Simulation summary

amorphous InGaZnO4 of low density (5.24 g/cm³), In atom (bonded to 6 O; 3.94 Å from the defect) at an O vacancy (charge 0; the missing O was bonded to 2 In and 1 Ga; nearest metals In at 2.4 Å, In at 2.5 Å, Ga at 3.1 Å, Ga at 3.4 Å and In at 3.5 Å)
functional: r²SCAN
remark: not checked against measurements; a learned potential made the glass; with the core hole its sign may differ
In 1s BE shift (initial state only) vs. mean In BE of the defect-free film: 0.12 eV
initial-state In 1s core-level binding energy shift relative to the same atom in the defect-free structure: 0.11 eV